Pt$_2$Ti$_4$B$_9$ (P3m1, No. 156) by r²SCAN -> formation energy -0.83 eV/atom